Compound & Space group & System & Theory & N(E) within ~0.2 eV of E$_{F}$ [states/eV per atom] & Spin polarisation near the Fermi level [%] & Maximum atom-resolved spin moment [Bohr magnetons] \\
\hline
CuCrSe2 & R3m & (11-20) surface, 5.5 Å film & DFT-PBE & 0.407 & 100 & 3.515 \\